{"formula": "indium gallium oxide (amorphous, 1 In per 1 Ga)", "case": "In atom (bonded to 5 O at 2.07 to 2.28 Å), quenched sample no. 8, free of defects", "xc": "r2SCAN with semicore states", "remark": "such values missed their lab check, which had only other elements; a learned potential made the glass", "quadrupole coupling C_Q of ¹¹⁵In [MHz]": 373}
{"formula": "SiH2I2 adsorbed on Si-terminated TaSi2(10-12) precovered with 7.9 CH3 per nm²", "case": "1.53 nm² cell", "xc": "rev-vdW-DF2", "remark": "this method missed its lab check on clean surfaces; the surface itself rearranges; an adsorbed state may be short-lived; it may split as it lands; the layer has a lower arrangement that the search missed", "adsorption energy (negative if bound) [eV]": -0.45}
{"formula": "a-In2O3:O_i", "case": "site whose q = 0 relaxed structure is a peroxide, In–O distances 2.12 and 2.20 Å to one O and 2.17 and 2.21 Å to its partner, n-type limit with EF at the CBM, ½O2 reservoir", "xc": "HISS", "remark": "a learned potential made the glass; not checked against measurements, and a related check on crystals missed; one site in one model; includes a lasting rearrangement of the glass", "formation energy (charge -2) [eV]": -0.89}
{"formula": "anatase TiO2 co-doped with 1 Zn and 2 Ta on Ti sites per 16 formula units", "case": "lowest in energy of the arrangements tried, relaxed to σij = 0, P-4m2 space group, indexed on the ideal anatase cell with a ≤ b", "xc": "PBEsol", "remark": "the same calculation in PBEsol on the r2SCAN+rVV10 structure missed its lab check", "optical permittivity along a": 6.49, "optical permittivity along b": 6.49, "optical permittivity along c": 5.87}
{"formula": "Y2O3 (amorphous)", "case": "one triplet O2 molecule, most stable site in a single supercell, center 2.05 Å from the nearest unperturbed host atom, shortest guest–host distance d(O–O) = 2.58 Å, static", "xc": "r2SCAN+rVV10", "remark": "a learned potential made the glass; bonds of the glass change; the search can miss sites where the gas takes an electron or reacts; the gas is partly an ion, which semilocal DFT favours", "harmonic wavenumber of the guest with the glass held still (highest mode) [cm-1]": 1320, "harmonic wavenumber of the guest with the glass held still (2nd highest mode) [cm-1]": 240, "harmonic wavenumber of the guest with the glass held still (3rd highest mode) [cm-1]": 190, "harmonic wavenumber of the guest with the glass held still (4th highest mode) [cm-1]": 180, "harmonic wavenumber of the guest with the glass held still (5th highest mode) [cm-1]": 150, "harmonic wavenumber of the guest with the glass held still (6th highest mode) [cm-1]": 120}
{"formula": "ZnO", "case": "platinum replacing zinc, q = -1, S = 1/2, approximate Cs symmetry", "xc": "PBEsol on HSE06 geometries", "net spin on all the O atoms [electrons]": 0.40, "net spin on all the Pt atoms [electrons]": 0.48, "net spin on all the Zn atoms [electrons]": 0.13}
{"formula": "monoclinic HfO2", "case": "yttrium replacing hafnium adjacent to silicon replacing hafnium, net charge -1 e", "xc": "r²SCAN", "Bader charge of O (one atom 0.5 Å from the defect's centre) [e]": -1.50, "Bader charge of Hf (one atom 2.5 Å from the defect's centre) [e]": 2.62, "Bader charge of O (one atom 2.6 Å from the defect's centre) [e]": -1.30, "Bader charge of O (one atom 2.7 Å from the defect's centre, the lower in value of 2 sorts there) [e]": -1.50, "Bader charge of O (one atom 2.7 Å from the defect's centre, the higher in value of 2 sorts there) [e]": -1.36, "Bader charge of O (one atom 2.8 Å from the defect's centre, the lower in value of 2 sorts there) [e]": -1.46}
{"formula": "solid Fe(C6H4N)(C5H5) (C6H4N has SMILES [N-]=C=C1C=CC=C1)", "case": "molecular crystal, P212121, Z = 4 (primitive cell)", "xc": "r2SCAN-D4//rev-vdW-DF2", "remark": "the same calculation in rev-vdW-DF2 missed its lab check on differences between like compounds", "static sublimation energy (no vibrations) [kJ/mol]": 93.9, "sublimation enthalpy at 298 K [kJ/mol]": 88.3, "D4 dispersion part of the static sublimation energy [kJ/mol]": 50.2}
{"formula": "the gas-phase protolysis NiCl2 + HBr → NiBrCl + HCl", "xc": "PBE0-D3(BJ)//ωB97X-D3(BJ)", "remark": "the same calculation in ωB97M-V missed its lab check on transition metals' reaction enthalpies", "reaction enthalpy at 298 K [kJ/mol]": -14.5}
{"formula": "gallium zinc oxide (amorphous, 1 Ga per 1 Zn)", "case": "O atom (bonded to 1 Ga and 3 Zn; 3.43 Å from the defect) at an O vacancy (charge 0; the missing O was bonded to 2 Ga and 1 Zn; nearest metals Ga at 1.2 Å, Ga at 1.6 Å, Zn at 2.1 Å, Zn at 2.8 Å and Ga at 3.2 Å)", "xc": "r²SCAN", "remark": "not checked against measurements; a learned potential made the glass; with the core hole its sign may differ", "initial-state O 1s binding-energy shift (relative to its element's mean in the defect-free film) [eV]": 0.47, "initial-state O 1s binding-energy shift (relative to the same atom without the defect) [eV]": 0.05}
{"formula": "thermal ALD of CuAl2 on Al/Cu-terminated θ-CuAl2(101) from Cu(P(CH3)3)(acac), then AlI3, then H2", "case": "doses: 10 Pa for 2 s then 100 Pa for 10 s then 100 Pa for 10 s, with 5 s purges, acac: acetylacetonate", "xc": "a mean-field microkinetic model on RPBE//rev-vdW-DF2 (worse than guessing on published processes)", "remark": "this model missed its lab check; growth from the precursor alone may be false; the precursor already loosens a ligand as it lands; the model has no sink for the precursor's carbon, so any that stays limits growth; saturation is unsure, as dense layers rebuild the surface; no growth of CuAl2, with solid C favoured; that may be false, as this functional puts deposition too far uphill", "net Al growth per cycle (300 °C) [atoms/nm²]": -0.050, "net Cu growth per cycle (300 °C) [atoms/nm²]": -0.025}
{"formula": "fcc Cu Σ13 (510)[001] symmetric tilt grain boundary containing In", "case": "1 solute atom per 0.98 nm²", "xc": "r²SCAN", "remark": "not checked against measurements", "free-surface segregation energy from a substitutional site in bulk Cu (negative if bound) (solute left where the cleavage finds it) [eV]": -1.24}